First-principles data

Q: What does r2SCAN give for La2Ni9Sb (space group Cmmm)?
A: The TC is 44 K, the magnetic transition temperature from mean-field theory (MFT) is 60 K, the Weiss constant θ is 60 K and the bandwidth of the spin-wave dispersion is 34 meV.

Q: What does r2SCAN give for Na4Ce3PuS8 (space group R-3m)?
A: The average Bader charge of Na is 0.87 e, the average Bader charge of Ce is 1.87 e, the average Bader charge of Pu is 1.84 e and the average Bader charge of S is -1.37 e.

Q: What does r2SCAN+rVV10 with HSE06 band edges give for tetragonal PbClF (001) on top of trigonal Ge2As2Te5 (0001) (remark: this method missed its lab check)?
A: The conduction band offset ΔEc (positive if lower in Ge2As2Te5) is 0.50 eV.

Q: What does r2SCAN with HSE06 band edges give for a sulfur atom occupying a nitrogen lattice site (SN) in γ-TaON (Wyckoff position 4i (0.05, 0, 0.86), at the chemical potential limit that most favours the defect) (remark: further charges may be stable)?
A: The defect formation energy E^f for a mid-gap Fermi level is 0.76 eV.

Task: estimate the r2SCAN+rVV10 result for SrIrSb (space group C2/m, no. 12).
Answer: main component Vzz of the EFG tensor at Ir 28.0 ×10²¹ V/m² and electric field gradient asymmetry η at the iridium nucleus 0.63

Task: estimate the r2SCAN result for Fe2Pd5Pt (space group Pbam, no. 55).
Answer: main component Vzz of the EFG tensor at Pt -4.79 ×10²¹ V/m² and electric field gradient asymmetry η at the platinum nucleus 0.26

Q: What does r2SCAN+rVV10 with HSE06 band edges give for a cubic PtSn2 (110) contact to cubic PbSe (100) (remark: this method failed a lab check: a barrier's change between two metals on one substrate)?
A: The n-type SBH is -0.07 eV.

Q: What does r2SCAN give for Y2MgCo9 (space group R3m, no. 160)?
A: The Fermi-level DOS projected onto Y 4d orbitals (per eV per Y atom) is 0.44 and the Fermi-level DOS projected onto Co 3d orbitals (per eV per Co atom) is 0.64.

Task: estimate the r2SCAN+SOC result for Sr2FeO3Br (space group P4/nmm, no. 129).
Answer: Fe orbital moment for magnetization along the c axis 0.017 μ_B and orbital moment μL of Fe with magnetisation parallel to [110] 0.018 μ_B

Q: What does r2SCAN give for ScPt2Si2 (space group C2/m, no. 12)?
A: The main component Vzz of the EFG tensor at Pt is -6.33 ×10²¹ V/m² and the electric field gradient asymmetry η at the platinum nucleus is 0.66.

Q: What does r2SCAN give for Ca4Ag (space group I-42d, no. 122)?
A: The plasma frequency ωp is 2.63 eV, the vF,rms is 3.56 ×10⁵ m/s, the resistivity–mean free path product (ρλ) is 27.1 ×10⁻¹⁶ Ω m², the ωp,min is 2.48 eV, the plasma frequency along the direction where it is highest is 2.90 eV and the product of bulk resistivity and mean free path (ρ0λ) along the optimal axis is 22.6 ×10⁻¹⁶ Ω m².

Q: What does r2SCAN with HSE06 band edges give for Cl on O's site in MgZn4O5 (space group P3m1) (site 1b at 1/3 2/3 0.82, in the growth that favours it most) (remark: further charges may be stable)?
A: The defect formation energy E^f for a mid-gap Fermi level is -0.39 eV.

Q: What does r2SCAN give for Mg2Ir2Sn (space group Immm, no. 71)?
A: The magnitude of e²qQ/h at the Ir site is 482 MHz and the max. NQR freq. (Ir) is 244 MHz.

Task: estimate the r2SCAN with HSE06 band edges result for La on Ba's site in BaSb2B2O7 (space group R32) (in the growth that favours it most) (remark: further charges may be stable).
Answer: energy of formation for net charge +1 with the electron chemical potential at the VBM -0.84 eV

Q: What does r2SCAN give for SrCaIrO6 (space group P-31c, no. 163)?
A: The TC is 137 K, the magnon stiffness is 355 meV Å² and the micromagnetic exchange stiffness is 1.0 pJ/m.

Task: estimate the r2SCAN result for CaAg6F12 (space group P-1, no. 2).
Answer: distance to the convex hull 42 meV/atom, cohesive energy 3.29 eV/atom and mass density 5.30 g/cm3